Computed values

Hf2AuC (Cmcm) / r2SCAN / interband ε2 (3 eV): 12 / interband ε2 (5 eV): 8.7
CsRhIrSb2 (I-4m2) / r²SCAN+rVV10 / interband ε2 (3 eV): 7.1 / interband ε2 (5 eV): 7.0
Sc2WC3 (Pbam) / r2SCAN / interband ε2 (0.5 eV): 39 / interband ε2 (0.75 eV): 31 / interband ε2 (1 eV): 28 / interband ε2 (1.25 eV): 22 / interband ε2 (1.5 eV): 18 / interband ε2 (2 eV): 14
Pd2Au5Al (Pbam) / r2SCAN / interband ε2 (3 eV): 9.3 / interband ε2 (5 eV): 5.2
NbV2Al4 (I4/mmm) / r2SCAN / interband ε2 (0.5 eV): 13 / interband ε2 (0.75 eV): 21 / interband ε2 (1 eV): 27 / interband ε2 (1.25 eV): 25 / interband ε2 (1.5 eV): 21 / interband ε2 (2 eV): 22
Sr3Cu4 (Cmcm) / r2SCAN / interband ε2 (0.5 eV): 74 / interband ε2 (0.75 eV): 62 / interband ε2 (1 eV): 40 / interband ε2 (1.25 eV): 29 / interband ε2 (1.5 eV): 19 / interband ε2 (2 eV): 11
Ni3Bi2Se2 (R-3m) / r2SCAN / interband ε2 (3 eV): 13 / interband ε2 (5 eV): 6.9
Mg3RhIn2 (Cmmm) / r2SCAN / interband ε2 (0.5 eV): 114 / interband ε2 (0.75 eV): 77 / interband ε2 (1 eV): 44 / interband ε2 (1.25 eV): 30 / interband ε2 (1.5 eV): 25 / interband ε2 (2 eV): 14
K2Mo3As3 (P-6m2) / r²SCAN+rVV10 / interband ε2 (0.5 eV): 7.6 / interband ε2 (0.75 eV): 2.2 / interband ε2 (1 eV): 3.2 / interband ε2 (1.25 eV): 6.0 / interband ε2 (1.5 eV): 7.7 / interband ε2 (2 eV): 10
Pd3AgAu4 (C2/m) / r2SCAN / interband ε2 (0.5 eV): 33 / interband ε2 (0.75 eV): 32 / interband ε2 (1 eV): 32 / interband ε2 (1.25 eV): 24 / interband ε2 (1.5 eV): 21 / interband ε2 (2 eV): 15
Hf3TiIr12 (P4/mmm) / r2SCAN / interband ε2 (3 eV): 21 / interband ε2 (5 eV): 14
CaAg4Sn12 (Im-3) / r2SCAN / interband ε2 (0.5 eV): 125 / interband ε2 (0.75 eV): 102 / interband ε2 (1 eV): 69 / interband ε2 (1.25 eV): 61 / interband ε2 (1.5 eV): 45 / interband ε2 (2 eV): 23
Y2Hf2Sn2N (I4/mmm) / r2SCAN / interband ε2 (3 eV): 9.8 / interband ε2 (5 eV): 8.1
Ag2InAl2 (P4/mbm) / r2SCAN / interband ε2 (0.5 eV): 67 / interband ε2 (0.75 eV): 61 / interband ε2 (1 eV): 78 / interband ε2 (1.25 eV): 71 / interband ε2 (1.5 eV): 54 / interband ε2 (2 eV): 28
BaMg2In3 (P6_3/mmc) / r2SCAN / interband ε2 (3 eV): 8.7 / interband ε2 (5 eV): 3.0
Sr2Pd4ZnSb3 (P-4m2) / r2SCAN / interband ε2 (3 eV): 6.3 / interband ε2 (5 eV): 6.3
Y2RuZn (P4/mmm) / r2SCAN / interband ε2 (3 eV): 12 / interband ε2 (5 eV): 9.0
CoAuSn4 (P4/mmm) / r2SCAN / interband ε2 (3 eV): 22 / interband ε2 (5 eV): 5.5
Nb2W3Mo3 (Immm) / r2SCAN / interband ε2 (0.5 eV): 24 / interband ε2 (0.75 eV): 20 / interband ε2 (1 eV): 31 / interband ε2 (1.25 eV): 34 / interband ε2 (1.5 eV): 33 / interband ε2 (2 eV): 23
Ca2LaZn2Ge2 (R-3m) / r²SCAN+rVV10 / interband ε2 (0.5 eV): 28 / interband ε2 (0.75 eV): 29 / interband ε2 (1 eV): 19 / interband ε2 (1.25 eV): 14 / interband ε2 (1.5 eV): 15 / interband ε2 (2 eV): 16
HfPt2Cu (Pmmn) / r2SCAN / interband ε2 (0.5 eV): 21 / interband ε2 (0.75 eV): 25 / interband ε2 (1 eV): 23 / interband ε2 (1.25 eV): 19 / interband ε2 (1.5 eV): 24 / interband ε2 (2 eV): 20
Ca2AuZn7 (P-4m2) / r2SCAN / interband ε2 (3 eV): 4.3 / interband ε2 (5 eV): 5.2
Mg2RhZn3 (R-3m) / r2SCAN / interband ε2 (0.5 eV): 42 / interband ε2 (0.75 eV): 33 / interband ε2 (1 eV): 31 / interband ε2 (1.25 eV): 28 / interband ε2 (1.5 eV): 23 / interband ε2 (2 eV): 17
LaNi2As2 (P4/nmm) / r2SCAN / interband ε2 (3 eV): 10 / interband ε2 (5 eV): 7.9